Calculations on a single ruthenium adatom on Cu(111) whose surface layer is a quarter Ti with transition-state theory on RPBE with r2SCAN+rVV10's prefactor (remark: not checked against measurements; the added element's arrangement is assumed; the prefactor is assumed, and may be tenfold off) yield a single-path rate of place exchange between adatom and surface atom at 25 °C of 11000 s⁻¹, a single-path rate of place exchange between adatom and surface atom at 100 °C of 600000 s⁻¹, a single-path rate of place exchange between adatom and surface atom at 250 °C of 5.7e+07 s⁻¹ and a single-path rate of place exchange between adatom and surface atom at 400 °C of 7.2e+08 s⁻¹. With transition-state theory on RPBE with r2SCAN+rVV10's prefactor, we obtain for a single tungsten adatom on gold (111) subjected to 1.5% in-plane biaxial compression (remark: not checked against measurements; the adatom is metastable, as it's lower once it enters or rearranges the surface; the prefactor is assumed, and may be tenfold off; only a scale, as the barrier is under 3 kT) a single-path rate of place exchange between adatom and surface atom at 25 °C of 2.6e+11 s⁻¹, a single-path rate of place exchange between adatom and surface atom at 100 °C of 3.9e+11 s⁻¹, a single-path rate of place exchange between adatom and surface atom at 250 °C of 5.9e+11 s⁻¹ and a single-path rate of place exchange between adatom and surface atom at 400 °C of 7.5e+11 s⁻¹. With transition-state theory on PBEsol with r2SCAN+rVV10's prefactor, we obtain for a single Hf adatom on the Al(100) surface (remark: the same calculation in r2SCAN+rVV10 missed its lab check on barriers; the prefactor is assumed, and may be tenfold off) a single-path rate of place exchange between adatom and surface atom at 25 °C of 4.4e+09 s⁻¹, a single-path rate of place exchange between adatom and surface atom at 100 °C of 1.6e+10 s⁻¹ and a single-path rate of place exchange between adatom and surface atom at 250 °C of 6.8e+10 s⁻¹.